First-principles data

Q: What does r²SCAN give for a neutral Sb vacancy in ScSbTe [I4/mmm] (30-atom cell)?
A: The mean outward shift of the defect site's first shell of neighbours is -0.203 Å and the largest shift of a host atom is 0.595 Å.

Q: What does HSE06 give for a Hf2Se(10-10) slab [P6_3/mmc] (11.8 Å thick layer)?
A: The density of states within about 0.2 eV of the Fermi level is 0.547 states/eV per atom.

Task: estimate the r²SCAN result for KNa2Au3As2 [R-3m].
Answer: elastic constant C44 17.97 GPa, Poisson's ratio (Hill average) 0.315, longitudinal speed of sound in a polycrystal 2.751 km/s, transverse speed of sound in a polycrystal 1.431 km/s and elastic Debye temperature 164.8 K

Task: estimate the vdW-DF-C09 result for S(I) in a sheet of Ca2MnI6 (1 out of 24).
Answer: calculated widest gap near the Fermi level 1.022 eV and calculated gap between filled and empty levels 0.572 eV

Task: estimate the HSE06 result for a Nb8In(100) slab [I4/mmm] (4.9 Å thick layer).
Answer: work function 3.54 eV

Q: What does r²SCAN give for Pt(Ni)[0] in Fe2Co2PtNi [P3m1] (supercell of 36 atoms)?
A: The density of states within about 0.4 eV of the Fermi level is 0.570 states/eV per atom, the spin polarisation near the Fermi level is -56.29 %, the net spin moment of the cell is 63.14 μB and the largest spin moment on one atom is 3.116 μB.

Task: estimate the PBEsol result for a KMnSb(100) slab [P4/nmm] (6.8 Å thick layer) (remark: not the ground state).
Answer: density of states within about 0.2 eV of the Fermi level 0.581 states/eV per atom, spin polarisation near the Fermi level 64.21 % and largest spin moment on one atom 2.977 μB

Task: estimate the r²SCAN result for Cd(Au) in Pt3Au [C2/m] (1 out of 9).
Answer: density of states within about 0.4 eV of the Fermi level 1.078 states/eV per atom

Task: estimate the PBEsol result for ordered In0.6Al0.4P0.6Sb0.4 [Cm].
Answer: lowest optical phonon at the zone centre (negative if imaginary) 34.97 cm⁻¹

Task: estimate the r²SCAN result for As(Sn) in Nb6FeSn2 [P31m] (1 out of 6).
Answer: substitution energy -1.50 eV

Task: estimate the SCAN result for a TiSiC2(010) slab [Pmc2_1] (11.9 Å thick layer) (remark: doubtful: it includes the strain energy of another functional's geometry).
Answer: surface energy 2.30 J/m²

Task: estimate the PBEsol result for an Ag2GeSSe2(100) slab [Cmc2_1] (6.1 Å thick layer).
Answer: surface energy 0.18 J/m²

Task: estimate the PBEsol result for a neutral Fe-on-Al antisite (next to 6 Co and 2 Fe) in FeCo5Al6 [Cmmm] (36-atom cell).
Answer: density of states within about 0.4 eV of the Fermi level 0.467 states/eV per atom, spin polarisation near the Fermi level 5.69 %, net spin moment of the cell 4.357 μB and largest spin moment on one atom 2.659 μB

Task: estimate the HSE06 result for Rb2Li4Ac2Bi3Sb [Cm].
Answer: mean distance from Bi to its 3 nearest neighbours 2.841 Å and mean distance from Sb to its 3 nearest neighbours 2.813 Å

Q: What does r²SCAN+rVV10 give for Cl(F) in NiS6F2 [C2/m] (1 out of 8)?
A: The lattice constant a is 7.810 Å, the lattice constant b is 11.51 Å, the lattice constant c is 4.049 Å, the mean distance from the doped site to its nearest neighbour is 2.110 Å and the change in volume per atom is 2.949 %.

Task: estimate the PBEsol result for Ti4NiGe3 [I4/mcm].
Answer: magnetic moment 0.03 μB per atom